DFT results

Within PBEsol, Ba6ZrS8 [Fm-3m] is found to have a mean atomic volume of 31.8 A^3/atom.

Ge2Sn4SiC [Amm2] (+1.6% strain along [100], no Poisson relaxation) was studied in r2SCAN, where its density of electronic states g(E) within roughly 0.2 eV on either side of the Fermi level equals 0.168 states/eV per atom, its total energy per atom referenced to zero strain equals 2.085 meV/atom and its σ (uniaxial, tension positive) equals 1.692 GPa.

wurtzite SiC (sheared by +2.4% between the [11-20] and [1-100] axes) was studied in optB88-vdW, where its total energy per atom referenced to zero strain equals 3.801 meV/atom and its shearing stress (τ) equals 4.717 GPa.

B20 RuGe [P213] was studied in r2SCAN, where its cell parameter a equals 4.854 Å, its mass per unit volume equals 10.09 g cm⁻³, its average distance from each atom to its closest neighbor equals 2.448 Å, its d_min(Ru–first shell) equals 2.448 Å and its distance from Ru to its farthest first-shell neighbor equals 2.973 Å. In the lab, it shows a = 4.846 Å (FeSi type, x-ray diffraction).

AgGa5Te8 [P-42m] was studied in PBEsol+D3(BJ), where its calculated lowest direct band-gap energy E_dir equals 0.319 eV.

Within M06-SX, Mo2WSe6 [Cm] is found to have a calculated band gap of 1.70 eV.

ordered Cs0.75Rb0.25Br [Cmmm] was studied in PBEsol (remark: doubtful), where its direction-averaged hole mass mh (harmonic mean) equals 1.370 m0.

post-perovskite MgGeO3 [Cmcm] (+1% (010) biaxial strain) was studied in PBEsol, where its total energy per atom referenced to zero strain equals 2.511 meV/atom and its mean in-plane normal stress in the tension-positive convention equals 4.301 GPa.

Within HSE06, TiAu4 [I4/m] (+2.4% (110) biaxial strain) is found to have a lowest zone-center optical phonon frequency (negative if imaginary) of 66.50 cm^-1.

Pb4CGe3 [P3m1] was studied in HSE06 (remark: without LO-TO splitting), where its highest phonon wavenumber at q = 0 (without LO–TO splitting) equals 468 cm^-1.

zinc-blende BeO ((001) in-plane biaxial strain of +3%, no out-of-plane cell relaxation) was studied in HSE06+BSE, where its binding energy E_bind of the lowest momentum-direct exciton equals 0.599 eV, its lowest bright exciton energy equals 8.100 eV and its refractive index at 589 nm including excitonic effects equals 1.834. In experiments on unstrained BeO (bromellite (wurtzite type), P63mc), the refractive index is 1.719 (at 589 nm). In experiments on unstrained BeO (wurtzite, P63mc), the exciton binding energy is 0.175 eV.

Fe2PtPd [P4/mmm] (+1.6% biaxial strain in the (001) plane) was studied in PBEsol, where its density of electronic states g(E) within roughly 0.2 eV on either side of the Fermi level equals 0.693 states/eV per atom, its average band velocity magnitude at EF equals 4.331 10⁵ m/s, its spin polarization around the Fermi energy equals -50.50 %, its largest atomic spin magnetic moment equals 2.967 μB, its total energy per atom referenced to zero strain equals 5.534 meV/atom and its mean in-plane normal stress in the tension-positive convention equals 4.084 GPa.

HfPb2GeO8 [Cmm2] was studied in mBJ, where its direction-averaged hole mass mh (harmonic mean) equals 2.422 m0.

MoTaNbAl9 [Fmm2] was studied in r2SCAN, where its density of electronic states g(E) within roughly 0.4 eV on either side of the Fermi level equals 0.299 states/eV per atom.

FePtNi10 [C2/m] was studied in HSE06, where its density of electronic states g(E) within roughly 0.4 eV on either side of the Fermi level equals 0.213 states/eV per atom, its spin polarization around the Fermi energy equals -1.52 % and its largest atomic spin magnetic moment equals 3.474 μB.

Sn5Si3 [Cm] was studied in r²SCAN+SOC, where its calculated band gap equals 0.00 eV.